formula; space group; system; functional; remark; result
diamond (C); -; Alᵢ center, charge -1; HSE; from a small supercell, whose images affect the defect strongly; "distance between Al and its nearest C neighbour 1.76 angstrom; radial force constant of the shortest Al–C pair 28.7 eV/Å²; d(Al–C) for the 2nd closest C atom 1.85 angstrom; radial Al–C force constant kr (2nd closest neighbouring C atom) 15.6 eV/Å²; Al–C distance (3rd nearest C atom) 1.85 angstrom; spring constant for stretching between aluminum and the 3rd closest carbon atom 17.2 eV/Å²"
beta-Si₃N₄; -; Y_Si center, charge -1, no free-carrier scattering, 1e20 defects/cm³, averaged over directions; HSE06 (partly with r²SCAN force constants) + T-matrix and Boltzmann transport; "the same calculation in r2SCAN missed its lab check on dopants that give free carriers; the defect's scattering is probably a little low; this method makes the pure crystal's conductivity far too high"; "κ_lat(200 K) 69.9 W/(m·K); κ_lat(400 K) 46.4 W/(m·K); κ_lat(600 K) 35.9 W/(m·K)"
zinc-blende InP; F-43m; Ca on In's site, charge -1, no free-carrier scattering, 1e20 defects/cm³, 300 K, relaxation-time approximation; r²SCAN + T-matrix and Boltzmann transport; "this method missed its lab check on dopants that give free carriers; the defect's scattering is probably a little low"; "frequency at which the cumulative κL reaches 50% of its total 1.1 THz; MFP below which phonons contribute 50% of the lattice thermal conductivity 270 nm"
HCl adsorbed on fluorinated anatase TiO2(001), with 4.7 terminal F per nm²; -; coverage 0.78 per nm², intact; r²SCAN+rVV10; the real surface's reconstruction is left out; "q_ads (Bader, net) 0.07 e; E_vac(after adsorption) − E_vac(before adsorption) -0.37 eV"
Cr3Si-type Nb₃Al; -; -; r²SCAN; "not checked against measurements; the phonons aren't converged; the lattice has imaginary phonons at 295 K in one or more functionals"; ρλ at constant λ 7.54 ×10⁻¹⁶ Ω m²
wurtzite GaN with Mg on 8.33% of the cation sites and Hf on 8.33% of the cation sites; -; stress-free, one quasi-random Ga40Mg4Hf4N48 cell, single domain; HSE; not checked against measurements; "C11 327 GPa; C12 133 GPa; C13 105 GPa; C33 321 GPa; C44 90 GPa"
a-InGaZnO (In:Ga:Zn = 1:1:4); -; "Zn atom (bonded to 4 O; 2.74 Å from the defect) at interstitial H (charge -1; as a hydroxyl; nearest metals Zn at 2.2 Å, Zn at 2.7 Å, In at 2.7 Å, Zn at 2.7 Å and Zn at 2.8 Å)"; LAK on r²SCAN geometries; "such values missed their lab check; a learned potential made the glass; it may ionize in a larger cell; metals trap two of the electrons, and in HSE06 such forms are almost never as stable as charge +1"; ⁶⁷Zn quadrupolar coupling constant C_Q 14.8 MHz
clean GaP(110); -; "reaction SiH4(g) → SiH3* + H* (dissociative adsorption; SiH3 goes to the P atom and H to the Ga atom) at two bonded surface atoms (bare Ga and bare P), 1.25 nm² cell"; rev-vdW-DF2//r²SCAN+rVV10; not checked against measurements; "pre-reaction adsorption energy (negative = energetically favorable) -0.35 eV; reaction energy relative to the separated reactants -0.82 eV"
free pair of neutral vanadium and rubidium atoms; -; lowest electronic state found, relative to the separate atoms; scalar-relativistic CCSD(T); not checked against measurements; "interaction energy ΔE_int at 1.4 Å 25.34 eV; interaction energy ΔE_int at 1.5 Å 17.19 eV; interaction energy ΔE_int at 1.6 Å 11.62 eV; interaction energy ΔE_int at 1.8 Å 5.305 eV"
ordered Ga₀.₁₂₅Al₀.₈₇₅N; Cm; Cr_Al center, an ordered alloy, on the 4b site with 4 N neighbours at a mean 1.89 Å; HSE; "less sure for a partly filled d or f shell; a charge may not be stable; the host's gap may be too narrow; this method missed its lab check"; "charge-state transition level (2+/+) referenced to the VBM 0.10 eV; charge-state transition level (2+/+) under the CBM 5.13 eV; charge-state transition level (-/2-) referenced to the VBM 5.06 eV; charge-state transition level (-/2-) under the CBM 0.17 eV"
aqueous conversion of [Co(C2H4O7P2)(H2O)4]²⁻ (octahedral, quartet, ligand bound by 2 phosphoryl O, protonated at alcohol O) to [Co(C2H4O7P2)(H2O)3]²⁻ (trigonal bipyramidal, quartet, ligand bound by 2 phosphoryl O, protonated at alcohol O); -; "balanced by liquid water; ligand, in any protonation state: 1-hydroxyethane-1,1-diphosphonate"; ωB97M-V/SMD//B3LYP-D4 with no outer waters; not checked against measurements; standard Gibbs free energy change at 25 °C 13.5 kJ/mol
polar orthorhombic (Pca21) HfO2 with Y on 12.5% of the cation sites and Ta on 12.5% of the cation sites; -; stress-free, one quasi-random Hf24Y4Ta4O64 cell; GGA-PBEsol; -; "mean static k value at fixed strain 23.8; κ along the long axis a (static, fixed strain) 21.2; εb at fixed strain (static) 26.5; κ along the polar axis c (static, fixed strain) 23.8"
gaseous MoMe(CO)3; -; name: tricarbonyl(methyl)molybdenum; ωB97M-V//ωB97X-D3(BJ); -; "contribution of carbon 2p atomic orbitals to the molecular orbital that loses an electron on vertical ionization 44 %; contribution of molybdenum 4d atomic orbitals to the molecular orbital that loses an electron on vertical ionization 27 %; contribution of oxygen 2p atomic orbitals to the molecular orbital that loses an electron on vertical ionization 18 %; r_rms of the orbital vacated on vertical ionisation 2.1 angstrom"
SiO₂ glass of ordinary density modelled by the bond-switching method; -; one triplet O2 molecule; PBE0-D3(BJ) on r²SCAN+rVV10 geometries; "the same calculation in r2SCAN+rVV10 missed its lab check on average over such films; the glass is a bond-switching model; the search can miss sites where the gas takes an electron or reacts"; median permeation barrier over 5 cells (highest point on the lowest-barrier path through the glass, relative to the free gas) 0.63 eV
monoclinic HfO2; P21/c; C on O's site next to Sr on Hf's site, charge +2, at a 3-fold site of O, C1 symmetry; HSE06 at r²SCAN's lattice; -; average distance between the defect C atom and 2 neighboring O atoms 1.312 angstrom
reaction in which H₂O₂ oxidizes the Ge–Si bond of Ge(OSiH₃)(SiH₃)₂-SiH₃, a molecular model of SiGe underneath its native oxide, in water; -; 3 further explicit waters, etchant at 1 mol/L, multistep oxidation; LC-ωPBE-D3(BJ)/SMD//B3LYP-D4; "this method missed its lab check; in ωB97M-V/SMD it lies below a neighboring minimum, so is no barrier from that side"; Gibbs free energy of the first transition state (Si-O bond formation and H transfer) relative to the separated reactants at 25 °C 74.6 kJ/mol
3C-SiC; F-43m; O on C's site next to a vacancy of Si, 3C polytype, charge +1, spin 3/2, about C3v symmetry, nucleus: C with 3 Si at 1.84 to 1.85 Å, with the most spin, mean of 3 alike; r²SCAN on HSE06 geometries; "a state with opposed spins is lower; not HSE06's ground state; in a test radical the isotropic part was over 25% off the all-electron value"; "isotropic ¹³C hyperfine coupling constant 52.4 MHz; ¹³C anisotropic hyperfine parameter b (A∥ = a + 2b) 21.8 MHz"
N(CH₃)₂ group transfer from adsorbed Al(N(CH₃)₂)(CH₃O) to the Al-terminated Al₃Ta(110) surface leaving adsorbed Al(CH₃O); -; -; rev-vdW-DF2; -; "d(Al–N) at the transition state for the bond being cleaved 3.13 angstrom; magnitude of the TS imaginary frequency with the slab atoms held fixed 144 1/cm; q_Bader(ads) at the TS -1.05 e; zero-point vibrational energy correction to the forward reaction barrier -0.06 eV"
amorphous indium-zinc oxide (1:1 In:Zn); -; "O atom (bonded to 2 In and 2 Zn; 3.02 Å from the defect) at an O vacancy holding one H (charge +1; as H on metal; the missing O was bonded to 3 In and 1 Zn; nearest metals In at 2.0 Å, In at 2.3 Å, In at 2.5 Å, Zn at 2.6 Å and Zn at 2.6 Å)"; r²SCAN; "not checked against measurements; a learned potential made the glass; without the cell's charged background, about 0.2 eV higher per unit of positive charge; with the core hole its sign may differ"; "initial-state O 1s core-level binding energy shift relative to the O average in the defect-free film 0.05 eV; change in the atom's initial-state O 1s binding energy on introducing the defect 0.20 eV"
gas-phase dissociation SiMe2(iPr) → SiMe2 + iPr; -; -; ωB97M-V//ωB97X-D3(BJ); not checked against measurements; bond dissociation energy D_0 2.22 eV
aqueous cleavage of the Si-C bond of Si(OH)3-C≡CH (a cluster model of a low-k film, as made or after a plasma) by HF; -; 3 further explicit waters, etchant at 1 mol/L, associative path; ωB97M-V/SMD//B3LYP-D4; this method missed its lab check; "gas-phase electronic contribution to ΔG‡ at 25 °C 22.0 kJ/mol; continuum solvation contribution to the Gibbs energy of activation at 25 °C -3.8 kJ/mol; ΔZPVE term in ΔG‡ (25 °C) 10.6 kJ/mol; thermal enthalpy part of the Gibbs energy barrier at 25 °C -2.5 kJ/mol; entropic barrier −TΔS‡ at 25 °C 54.4 kJ/mol"
free pair of neutral hydrogen and lanthanum atoms; -; lowest electronic state found; scalar-relativistic r²SCAN; -; "energy separation of the two lowest-lying electronic configurations found at an internuclear distance of 0.3 Å 0.46 eV; energy separation of the two lowest-lying electronic configurations found at an internuclear distance of 0.35 Å 0.50 eV; energy separation of the two lowest-lying electronic configurations found at an internuclear distance of 0.4 Å 0.53 eV; energy separation of the two lowest-lying electronic configurations found at an internuclear distance of 0.45 Å 0.51 eV; energy separation of the two lowest-lying electronic configurations found at an internuclear distance of 0.5 Å 0.37 eV; energy separation of the two lowest-lying electronic configurations found at an internuclear distance of 0.6 Å 0.20 eV"
Cl⁺ formation from AgCl⁺ by Ag loss in the gas phase; -; -; ωB97M-V//ωB97X-D3(BJ); not checked against measurements; dissociation energy (T = 0 K) 6.46 eV
non-crystalline InGaZnO₄ formed by cooling at 270 kelvin per picosecond; -; "Zn atom (bonded to 4 O; 3.05 Å from the defect) at an O vacancy (charge +2; the missing O was bonded to 2 In and 1 Zn; nearest metals Zn at 2.0 Å, In at 2.5 Å, In at 2.6 Å, Zn at 2.8 Å and Zn at 3.0 Å)"; r²SCAN; "such values missed their lab check; a learned potential made the glass; includes a lasting rearrangement of the glass; the sign means little, as η is near 1"; "⁶⁷Zn quadrupolar coupling constant C_Q 22.5 MHz; η (EFG) 0.99"